Task: estimate the r2SCAN result for an O atom (bonded to 1 In, 2 Ga and 1 Zn; 3.08 Å from the defect) at interstitial H (charge -1; as H on metal; nearest metals Ga at 1.6 Å, Zn at 3.0 Å, In at 3.0 Å, Zn at 3.1 Å and Ga at 3.2 Å) in non-crystalline InGaZnO4 formed by cooling at 270 kelvin per picosecond (remark: not checked against measurements; a learned potential made the glass; usually not the lowest form at this charge; includes a lasting rearrangement of the glass; without the cell's charged background, about 0.2 eV higher per unit of positive charge; with the core hole its sign may differ).
Answer: O 1s binding energy shift in the initial-state approximation, relative to the O mean in the pristine film 0.23 eV and defect-induced initial-state shift in the O 1s binding energy of the same atom 0.02 eV